First-principles data

1. Mg8In2Ga3 [Cmmm]: r2SCAN reflectance at 450 nm 71 %, reflectance at 550 nm 67 %, reflectance at 633 nm 67 %, reflectance at 650 nm 67 %
2. Sr3Zn2Ga2 [C2/m]: r2SCAN reflectance at 450 nm 43 %, reflectance at 550 nm 51 %, reflectance at 633 nm 53 %, reflectance at 650 nm 53 %
3. USnTe [P4/nmm]: r2SCAN+rVV10 reflectance at 450 nm 36 %, reflectance at 550 nm 34 %, reflectance at 633 nm 40 %, reflectance at 650 nm 42 %
4. Pd7Cu3 [C2/m]: r2SCAN reflectance at 450 nm 62 %, reflectance at 550 nm 66 %, reflectance at 633 nm 69 %, reflectance at 650 nm 70 %
5. Sr3Pd7Zn2 [R-3m]: r2SCAN reflectance at 450 nm 52 %, reflectance at 550 nm 56 %, reflectance at 633 nm 59 %, reflectance at 650 nm 58 %
6. Pd5Si [Cmcm]: r2SCAN reflectance at 450 nm 55 %, reflectance at 550 nm 61 %, reflectance at 633 nm 64 %, reflectance at 650 nm 64 %
7. LaRh4Bi12 [Im-3]: r2SCAN+rVV10 reflectance at 450 nm 60 %, reflectance at 550 nm 62 %, reflectance at 633 nm 64 %, reflectance at 650 nm 63 %
8. Nb10Ga6N [P-31m]: r2SCAN reflectance at 450 nm 51 %, reflectance at 550 nm 55 %, reflectance at 633 nm 58 %, reflectance at 650 nm 59 %
9. CuCoSe6 [P-1]: r2SCAN reflectance at 450 nm 41 %, reflectance at 550 nm 42 %, reflectance at 633 nm 41 %, reflectance at 650 nm 41 %
10. Sc2PdAl [P4/mmm]: r2SCAN reflectance at 450 nm 42 %, reflectance at 550 nm 49 %, reflectance at 633 nm 50 %, reflectance at 650 nm 51 %
11. SrPtCuAl5 [Imm2]: r2SCAN reflectance at 450 nm 61 %, reflectance at 550 nm 57 %, reflectance at 633 nm 56 %, reflectance at 650 nm 55 %
12. Li2AgIn8 [P4/mmm]: r2SCAN reflectance at 450 nm 82 %, reflectance at 550 nm 84 %, reflectance at 633 nm 84 %, reflectance at 650 nm 84 %
13. Ca2Pd5Cu2Ge [P4/mbm]: r2SCAN reflectance at 450 nm 53 %, reflectance at 550 nm 54 %, reflectance at 633 nm 57 %, reflectance at 650 nm 57 %
14. CrNi2Pt [P4/mmm]: r2SCAN reflectance at 450 nm 66 %, reflectance at 550 nm 71 %, reflectance at 633 nm 68 %, reflectance at 650 nm 68 %
15. DyPt4In [F-43m]: r2SCAN reflectance at 450 nm 53 %, reflectance at 550 nm 60 %, reflectance at 633 nm 54 %, reflectance at 650 nm 54 %
16. TiCd [P4/nmm]: r2SCAN reflectance at 450 nm 52 %, reflectance at 550 nm 61 %, reflectance at 633 nm 56 %, reflectance at 650 nm 57 %